DFT results

Crystal; Space group; Case; Theory; Remark; Result
4H-SiC; P63mc; O on C's site next to S on C's site, in its lowest form at each charge; r2SCAN meta-GGA; not checked against measurements; "lowest principal value of the force dipole tensor at defect charge q = +2, Fermi level at the top of the valence band (positive when it dilates the crystal) 3.0 eV; middle of the three eigenvalues of the elastic dipole P, charge state q = +2, Fermi level pinned at the VBM, P > 0 for expansion 11.8 eV; highest principal component of the elastic dipole tensor, P_max (charge state +2, Fermi level at the valence band maximum, positive for expansion of the host) 31.7 eV"
monoclinic HfO2; #14; defect pair of Ti substituting for Hf and Ba substituting for Hf, charge-state-specific ground-state geometry; HSE06 hybrid DFT; not checked against measurements; "lowest principal value of the force dipole tensor at defect charge q = -2, Fermi level at the top of the valence band (positive when it dilates the crystal) 13.3 eV; middle of the three eigenvalues of the elastic dipole P, charge state q = -2, Fermi level pinned at the VBM, P > 0 for expansion 18.2 eV; highest principal component of the elastic dipole tensor, P_max (charge state -2, Fermi level at the valence band maximum, positive for expansion of the host) 36.7 eV"